First-principles data

Hf1 Sb1 Te1 (100) surface (space group Immm), film thickness 5.8 Å / r2SCAN+rVV10 (remark: doubtful: it includes the strain energy of another functional's geometry) / surface energy: 1.16 J/m2
In2 La2 Ni1 Pt3 (space group P3m1) / GGA-PBEsol / V/N: 20.8 Å3/atom
Pb2 Se1 Te1 (100) surface (space group Pmn2₁), film thickness 4.5 Å / GGA-PBEsol / ionization energy: 4.77 eV
Cu1 Ni1 P1 (space group F4̄3m), Co on the Ni site (Co_Ni), 1 of 8 replaced / optB88-vdW / DOS near EF (about ±0.4 eV): 0.604 states/eV per atom
Cu4 O7 P1 Sc4 (space group Cm), dopants close together / GGA-PBEsol (remark: doubtful: the cells may differ in a second way, such as a distortion that only some of them made, so their differences needn't come from the stated change) / calculated max. energy gap near EF: 1.130 eV
Al5 Ni1 (101̄0) surface (space group P3̄m1), film thickness 7.3 Å / DFT-LDA / work function φ: 4.32 eV
Au2 Sb1 Te1 (112̄0) surface (space group R3̄m), film thickness 4.0 Å / mTASK (remark: doubtful) / DOS near EF (about ±0.2 eV): 0.283 states/eV per atom
Zr6MoAg (space group C2/m) / r2SCAN meta-GGA / cell parameter a: 6.666 Å / lattice parameter b: 6.668 Å / unit-cell edge length c: 8.315 Å